First-principles data

According to harmonic transition-state theory on optB88-vdW//rev-vdW-DF2, AlH–N(CH3)3 bond cleavage in adsorbed AlH(N(CH3)3), leaving AlH* and N(CH3)3*, on the Al/Co-terminated (110) surface of CoAl (remark: the same calculation in rev-vdW-DF2 missed its lab check on barriers; further bonds break past the saddle) has a log10 of the forward rate constant in s⁻¹ (200 °C) of 2.7, a log10 of the forward rate constant in s⁻¹ (300 °C) of 4.8, a log10 of the forward rate constant in s⁻¹ (400 °C) of 6.3 and a log10 of the backward rate constant in s⁻¹ (300 °C, per site at unit coverages) of 8.3. According to binary-encounter-Bethe (BEB) theory on Hartree-Fock orbitals with an ωB97M-V threshold, gaseous In(NHMe)3 (name: tris(methylamido)indium) (remark: not checked against measurements) has a total electron-impact ionization cross section at 70 eV of 20.0 Å², a total electron-impact ionization cross section at 100 eV of 19.7 Å², a total electron-impact ionization cross section at 200 eV of 15.9 Å², a total electron-impact ionization cross section at 500 eV of 9.57 Å² and a total electron-impact ionization cross section at 1000 eV of 5.87 Å². At the r2SCAN+rVV10 level, an unsupported (011) nanosheet comprising 8 cationic layers of orthorhombic Pca21-Hf0.5Zr0.5O2 (polar axis c, Hf and Zr in alternate planes, at -1.5% biaxial strain, bare, faces named by its polarization as cut) (remark: not checked against measurements; the film left that phase as it relaxed, and what it became depends on the search) shows a mean cation Bader charge in cation layer 7 (counted from the polarization's positive face) of 2.64 e and a mean cation Bader charge in cation layer 8 (counted from the polarization's positive face) of 2.61 e. At the HSE06-D3(BJ)//r2SCAN+rVV10 level, the reaction O-H* + Mo(MeCp)(CO)2(NO) → O-Mo(CO)2(NO)* + MeCpH (Mo(MeCp)(CO)2(NO) = dicarbonyl(methylcyclopentadienyl)(nitrosyl)molybdenum) at a full inhibitor layer of bis(dimethylamino)dimethylsilane (bound by SiMe2(NMe2)2 + H* → SiC4H12N* + C2H7N; 1.8 per nm²), less one molecule per cell, on amorphous Al2O3 with 7.2 OH per 100 Å² of surface (1.11 nm² periodic slab model) (remark: not checked against measurements; one patch of a glass that a learned potential made; the slab has a lower form) shows a transition-state energy (relative to the separated reactants) of 0.48 eV, an activation barrier (from the adsorbed state) of 1.57 eV, a shift of the transition-state energy by the inhibitor (inhibited less uninhibited surface, each at its best site) of 0.27 eV, a reaction energy (from the separated reactants to the adsorbed products) of 0.19 eV and a reaction energy (from the separated reactants to the separated products) of 0.72 eV. At the HSE06 on r2SCAN geometries level, an O atom (bonded to 2 In and 1 Zn; to 2 In and 2 Zn without the defect; 3.66 Å from the defect) at interstitial H (charge +1; as a hydroxyl; nearest metals In at 2.5 Å, Zn at 2.7 Å, In at 2.8 Å, Ga at 2.9 Å and In at 3.1 Å) in amorphous In-Ga-Zn oxide (In:Ga:Zn = 2:1:2) (remark: such values missed their lab check; a learned potential made the glass) shows a quadrupole coupling C_Q of ¹⁷O of 5.07 MHz. At the r2SCAN+rVV10 level, one NH3 molecule in Si27C18O45H54 model of organosilicate glass (SiCOH) with a methyl-to-silicon ratio of 2:3 (at the saddle point for passage through one cell's bottleneck, whose centre lies 2.18 Å from the closest atom of the undistorted glass network, closest approach 2.12 Å between H and H) (remark: the glass is a bond-switching model) shows a harmonic wavenumber of the guest with the glass held still (highest mode) of 3600 cm-1, a harmonic wavenumber of the guest with the glass held still (2nd highest mode) of 3570 cm-1, a harmonic wavenumber of the guest with the glass held still (3rd highest mode) of 3460 cm-1, a harmonic wavenumber of the guest with the glass held still (4th highest mode) of 1650 cm-1, a harmonic wavenumber of the guest with the glass held still (5th highest mode) of 1640 cm-1 and a harmonic wavenumber of the guest with the glass held still (6th highest mode) of 1040 cm-1. According to transition-state theory on HSE06-D3(BJ)//r2SCAN+rVV10, the reaction HfCl4 → HfCl3* + Cl* at a full inhibitor layer of butylphosphonic acid (bound by BuPO3H2 + OH* → PC4H10O3* + H2O; 3.3 per nm²), less one molecule per cell, on amorphous HfO2 with 6.7 OH per nm² (1.19 nm² cell, gas at 10 Pa) (remark: not checked against measurements; an unconfirmed saddle; one patch of a glass that a learned potential made; the product can fall back, so it assumes a further step that takes 1 s; with estimated vibrations) has a log10 of the net rate per site in s⁻¹, ignoring competing reactions (150 °C) of 0.7, a log10 of the net rate per site in s⁻¹, ignoring competing reactions (250 °C) of 0.7 and a log10 of the net rate per site in s⁻¹, ignoring competing reactions (350 °C) of 0.7. At the PBE0-D3(BJ)//ωB97X-D3(BJ) level, the gas-phase dissociative ionization e⁻ + AlMe(SiH3) → Al(SiH3)⁺ + CH3 + 2 e⁻ (remark: not checked against measurements) shows a thermochemical threshold energy at 0 K of 9.48 eV. According to ωB97M-V/SMD//B3LYP-D4, In–P bond cleavage in In(OH)2(H2O)-PH2 (a cluster model of InP) by HF in aqueous solution (no further explicit waters, etchant at 1 mol/L, an alternative to the lowest path found, a path on which the metal first binds the new group) (remark: this method missed its lab check; the metal has fewer neighbors than in many solids, so may react far more easily than its film; the metal may hold too few waters; ωB97M-V's barriers on metals are below measured ones) has a Gibbs energy barrier at 25 °C (largest rise from the reactants or any minimum reached first) of 106.3 kJ/mol. At the DFT-LDA level, wz-AlN:Ca,Si with 8.33% Ca and 8.33% Si as percentages of all cation sites ((0001) film, biaxial strain ε = 0%, one quasi-random cation arrangement in an Al40Ca4Si4N48 cell) (remark: not checked against measurements) shows a longitudinal sound speed along c at open circuit of 10.30 km/s. At the r2SCAN+rVV10 level, the reaction Si-OH + H2 → Si-H + H2O of one molecule with one Si-OH bond in amorphous Si36O75H6 cell representing SiO2 with one OH per six silicon atoms (attack at Si in 4-fold O coordination, leaving O attached to 1 H and 1 Si with a bond angle of 114°, at one 1.62 Å bond selected for a low-energy TS) (remark: this method missed its lab check on reaction energies; the glass is a bond-switching model) shows a free energy of reaction (each gas at 1 bar, with the by-product removed to the gas, 25 °C) of 1.23 eV, a free energy of reaction (each gas at 1 bar, with the by-product removed to the gas, 400 °C) of 1.10 eV and a free energy of reaction (each gas at 1 bar, with the by-product removed to the gas, 900 °C) of 0.98 eV. According to DFT (r2SCAN), Al-doped antipolar orthorhombic Pbca HfO2 with 6.25% Al on the cation sites and 1.56% charge-compensating O vacancies on the O sites (on a (111) polar-phase template at +1% epitaxial strain, in its own energetically favored orientation, one Hf30Al2O63 quasirandom configuration) (remark: not checked against measurements) has a calculated band gap (counting any defect levels) of 4.41 eV. At the PBEsol on HSE06 geometries level, a nearest-neighbor C_Si–V_Si pair in beta-silicon nitride (charge 0, spin 1, about C1 symmetry, nucleus: Si with 4 N at 1.72 to 1.74 Å, 1.72 Å from the atom with the most spin) (remark: the ground state is unsure) shows a net spin on the atom (in its Voronoi cell) of 0.005 electrons. At the rev-vdW-DF2//r2SCAN+rVV10 level, the reaction Ru(EtCp)2 → C14H17Ru* + H* (by C-H scission, on the surface's metal atoms; Ru(EtCp)2 = bis(ethylcyclopentadienyl)ruthenium) at a full inhibitor layer of butylamine (bound by BuNH2 → C4H10N* + ½ H2; 5.6 per nm²) on TiN (100), bare (1.78 nm² periodic slab model) (remark: not checked against measurements; other bonds change too) shows a reaction energy (from the separated reactants to the adsorbed products) of 2.14 eV. According to harmonic transition-state theory on RPBE//rev-vdW-DF2, the reaction CNH* → NH* + C* on Si-terminated Mo3Si(110) has a log10 of the forward rate constant in s⁻¹ (200 °C) of -5.6, a log10 of the forward rate constant in s⁻¹ (300 °C) of -2.7, a log10 of the forward rate constant in s⁻¹ (400 °C) of -0.7 and a log10 of the backward rate constant in s⁻¹ (300 °C, per site at unit coverages) of 2.0. According to DFT (r2SCAN), Mg at the (10-11)[1-210] symmetric tilt grain boundary of hcp Ru (solute coverage of one atom per 0.66 nm²) (remark: only its sign was checked against measurements) has a Rice-Wang change in the work of separation per solute atom (negative if embrittling) (solute at its most stable site on either fracture surface) of -1.57 eV and a change in the work of separation per area (solute at its most stable site on either fracture surface) of -0.38 J/m².